DFT results

## gas-phase reaction As(OEt)3 + H2O → As(OH)(OEt)2 + EtOH
r2SCAN-D4//ωB97M-V results
remark: not checked against measurements; the barrier from the reactants' complex may be much higher
apparent enthalpy barrier of the single step at 298 K, relative to infinitely separated reactants: 83.0 kJ mol⁻¹

## gas-phase reaction Al(OiPr)3 → AlH(OiPr)2 + Me2CO
ωB97M(2)//PBE0-D3(BJ) results
remark: not checked against measurements; the saddle lies below the separated products
ΔH‡_298K for a single step: 147.6 kJ mol⁻¹